Formula & Symmetry & measured & Method & Remark & Result \\
\hline
trigonal TlNO$_2$ & P3$_1$21 & - & r²SCAN & - & electronic part of the relative permittivity (ε$_{el}$) 4.10; ionic permittivity 18.3; n 2.03; optical anisotropy Δn 0.031; normal-incidence reflectivity from ε$_∞$ 0.115; electronic polarizability 7.97 Å³ per formula unit \\
rhombohedral Tl$_3$AsSe$_3$ & R3m & refractive index = 3.15 (single crystal, at 3390 nm, light polarisation listed as perpendicular, [100] acoustic wave) & r2SCAN and r2SCAN+rVV10 & - & electronic part of the relative permittivity (ε$_{el}$) 10.6; ionic permittivity 13.4; n 3.25; optical anisotropy Δn 0.218; normal-incidence reflectivity from ε$_∞$ 0.280; electronic polarizability 36.6 Å³ per formula unit \\
rhombohedral Sr$_6$YFe(BO$_3$)$_6$ & R-3 & - & HSE & - & electronic part of the relative permittivity (ε$_{el}$) 3.07; n 1.75; optical anisotropy Δn 0.032; normal-incidence reflectivity from ε$_∞$ 0.075; electronic polarizability 38.5 Å³ per formula unit \\
monoclinic MgMnF$_4$ & C2/c & MgMnF4 (phase not stated): refractive index = 1.42 (at 589 nm, middle principal value) & HSE & - & electronic part of the relative permittivity (ε$_{el}$) 2.15; n 1.47; optical anisotropy Δn 0.022; normal-incidence reflectivity from ε$_∞$ 0.036; electronic polarizability 4.54 Å³ per formula unit \\
triclinic ScPSe$_2$S$_2$ & P-1 & - & HSE & - & electronic part of the relative permittivity (ε$_{el}$) 5.68; n 2.38; optical anisotropy Δn 0.438; normal-incidence reflectivity from ε$_∞$ 0.167; electronic polarizability 20.9 Å³ per formula unit \\
hexagonal Ba$_3$YB$_9$O$_{18}$ & P6$_3$/m & - & HSE & - & electronic part of the relative permittivity (ε$_{el}$) 2.75; n 1.66; optical anisotropy Δn 0.113; normal-incidence reflectivity from ε$_∞$ 0.061; electronic polarizability 33.4 Å³ per formula unit \\
monoclinic CrBr$_2$ & C2/m & - & HSE & - & electronic part of the relative permittivity (ε$_{el}$) 3.76; n 1.94; optical anisotropy Δn 0.245; normal-incidence reflectivity from ε$_∞$ 0.102; electronic polarizability 9.16 Å³ per formula unit \\
monoclinic CuSeO$_4$ & P2$_1$/m & - & HSE & - & electronic part of the relative permittivity (ε$_{el}$) 3.40; n 1.84; optical anisotropy Δn 0.053; normal-incidence reflectivity from ε$_∞$ 0.088; electronic polarizability 7.76 Å³ per formula unit \\
rhombohedral Ag$_3$AsSe$_3$ & R3c & - & r²SCAN & has imaginary modes & electronic part of the relative permittivity (ε$_{el}$) 8.93; n 2.99; optical anisotropy Δn 0.376; normal-incidence reflectivity from ε$_∞$ 0.249; electronic polarizability 29.0 Å³ per formula unit; frequency of the highest polar LO mode 244 cm⁻¹ \\
orthorhombic Ba$_5$(BO$_3$)$_3$Br & C222$_1$ & - & HSE & - & electronic part of the relative permittivity (ε$_{el}$) 3.05; n 1.75; optical anisotropy Δn 0.017; normal-incidence reflectivity from ε$_∞$ 0.074; electronic polarizability 30.6 Å³ per formula unit \\
orthorhombic Au$_2$O(SeO$_3$)$_2$ & Pba2 & - & HSE & - & electronic part of the relative permittivity (ε$_{el}$) 4.61; n 2.15; optical anisotropy Δn 0.476; normal-incidence reflectivity from ε$_∞$ 0.133; electronic polarizability 20.5 Å³ per formula unit \\
O3-KCrS$_2$ & - & - & r2SCAN and HSE06 & - & electronic part of the relative permittivity (ε$_{el}$) 5.87; ionic permittivity 3.37; n 2.42; optical anisotropy Δn 0.518; normal-incidence reflectivity from ε$_∞$ 0.173; electronic polarizability 12.1 Å³ per formula unit \\
CoMn2O6 & C2/m & - & HSE & - & electronic part of the relative permittivity (ε$_{el}$) 7.01; n 2.65; optical anisotropy Δn 1.253; normal-incidence reflectivity from ε$_∞$ 0.204; electronic polarizability 14.7 Å³ per formula unit \\
ZnCoAl4O8 & F-43m & - & r2SCAN+U and HSE06 & - & electronic part of the relative permittivity (ε$_{el}$) 3.23; ionic permittivity 5.39; n 1.80; optical anisotropy Δn 0.000; normal-incidence reflectivity from ε$_∞$ 0.081; electronic polarizability 13.5 Å³ per formula unit \\
monoclinic CuNiCr$_2$O$_8$ & C2/m & - & r2SCAN+U and HSE06 & has imaginary modes & electronic part of the relative permittivity (ε$_{el}$) 4.63; n 2.15; optical anisotropy Δn 0.188; normal-incidence reflectivity from ε$_∞$ 0.133; electronic polarizability 18.3 Å³ per formula unit; frequency of the highest polar LO mode 1027 cm⁻¹ \\
orthorhombic K$_4$SrSi$_3$O$_9$ & Ama2 & - & r²SCAN & has imaginary modes & electronic part of the relative permittivity (ε$_{el}$) 2.53; n 1.59; optical anisotropy Δn 0.003; normal-incidence reflectivity from ε$_∞$ 0.052; electronic polarizability 21.0 Å³ per formula unit; frequency of the highest polar LO mode 1075 cm⁻¹ \\
Rb2C6O4Br2·2H2O & P21/c & - & r2SCAN and r2SCAN+rVV10 & - & electronic part of the relative permittivity (ε$_{el}$) 3.04; ionic permittivity 2.39; n 1.74; optical anisotropy Δn 0.230; normal-incidence reflectivity from ε$_∞$ 0.073; electronic polarizability 26.5 Å³ per formula unit \\
triclinic TaAsO$_4$ & P-1 & - & r²SCAN & - & electronic part of the relative permittivity (ε$_{el}$) 4.55; ionic permittivity 12.9; n 2.13; optical anisotropy Δn 0.153; normal-incidence reflectivity from ε$_∞$ 0.131; electronic polarizability 10.6 Å³ per formula unit \\
AlNb3(AsO4)6 & R3 & - & r²SCAN & - & electronic part of the relative permittivity (ε$_{el}$) 3.39; ionic permittivity 8.73; n 1.84; optical anisotropy Δn 0.026; normal-incidence reflectivity from ε$_∞$ 0.088; electronic polarizability 53.8 Å³ per formula unit \\
cubic BaSrZrSnO$_6$ & F-43m & - & r²SCAN & has imaginary modes & electronic part of the relative permittivity (ε$_{el}$) 4.12; n 2.03; optical anisotropy Δn 0.000; normal-incidence reflectivity from ε$_∞$ 0.115; electronic polarizability 17.2 Å³ per formula unit; frequency of the highest polar LO mode 741 cm⁻¹ \\
Ag2InAlTe4 & I-4 & - & r2SCAN and r2SCAN+rVV10 & - & electronic part of the relative permittivity (ε$_{el}$) 8.55; ionic permittivity 2.16; n 2.92; optical anisotropy Δn 0.002; normal-incidence reflectivity from ε$_∞$ 0.240; electronic polarizability 43.5 Å³ per formula unit \\
Ag2PdCr2S6 & C2/m & - & HSE & - & electronic part of the relative permittivity (ε$_{el}$) 8.20; n 2.86; optical anisotropy Δn 0.511; normal-incidence reflectivity from ε$_∞$ 0.233; electronic polarizability 37.9 Å³ per formula unit \\
tetragonal La$_2$Cu$_2$O$_2$TeS & P4mm & - & HSE & - & electronic part of the relative permittivity (ε$_{el}$) 6.63; n 2.57; optical anisotropy Δn 0.179; normal-incidence reflectivity from ε$_∞$ 0.194; electronic polarizability 23.3 Å³ per formula unit \\
tetragonal Na$_4$BeAlSi$_4$O$_{12}$Cl & I-4 & refractive index = 1.495 (tugtupite, at 589 nm), size of the birefringence = 0.006 (tugtupite, natural mineral) & r²SCAN & - & electronic part of the relative permittivity (ε$_{el}$) 2.25; ionic permittivity 2.52; n 1.50; optical anisotropy Δn 0.004; normal-incidence reflectivity from ε$_∞$ 0.040; electronic polarizability 23.1 Å³ per formula unit \\
orthorhombic Sr$_3$Sn$_2$O$_7$ & Cmcm & - & HSE & - & electronic part of the relative permittivity (ε$_{el}$) 3.61; n 1.90; optical anisotropy Δn 0.017; normal-incidence reflectivity from ε$_∞$ 0.096; electronic polarizability 18.9 Å³ per formula unit \\
rhombohedral Mg$_3$In$_2$Se$_6$ & R3 & - & HSE & - & electronic part of the relative permittivity (ε$_{el}$) 5.20; n 2.28; optical anisotropy Δn 0.006; normal-incidence reflectivity from ε$_∞$ 0.152; electronic polarizability 42.4 Å³ per formula unit \\
orthorhombic KCuPO$_4$ & Cmce & - & HSE & - & electronic part of the relative permittivity (ε$_{el}$) 2.60; n 1.61; optical anisotropy Δn 0.066; normal-incidence reflectivity from ε$_∞$ 0.055; electronic polarizability 8.46 Å³ per formula unit \\
orthorhombic CaTcO$_3$ & Pnma & - & HSE & - & electronic part of the relative permittivity (ε$_{el}$) 5.97; n 2.44; optical anisotropy Δn 0.041; normal-incidence reflectivity from ε$_∞$ 0.176; electronic polarizability 8.62 Å³ per formula unit \\
tetragonal Ba$_4$Bi$_2$O & I4mm & - & r2SCAN and r2SCAN+rVV10 & - & electronic part of the relative permittivity (ε$_{el}$) 8.85; ionic permittivity 13.5; n 2.97; optical anisotropy Δn 0.108; normal-incidence reflectivity from ε$_∞$ 0.247; electronic polarizability 44.8 Å³ per formula unit \\
BiVO4 & C2 & BiVO4 (phase not stated): refractive index = 2.45 (single crystal, at 670 nm, mean refractive index) & HSE & - & electronic part of the relative permittivity (ε$_{el}$) 4.31; n 2.07; optical anisotropy Δn 0.269; normal-incidence reflectivity from ε$_∞$ 0.122; electronic polarizability 11.6 Å³ per formula unit \\
CaMg3O4 & Cmmm & - & HSE & - & electronic part of the relative permittivity (ε$_{el}$) 3.16; n 1.78; optical anisotropy Δn 0.001; normal-incidence reflectivity from ε$_∞$ 0.079; electronic polarizability 8.37 Å³ per formula unit \\
AgCuCrF6 & C2/c & - & HSE & - & electronic part of the relative permittivity (ε$_{el}$) 2.44; n 1.56; optical anisotropy Δn 0.074; normal-incidence reflectivity from ε$_∞$ 0.048; electronic polarizability 9.52 Å³ per formula unit \\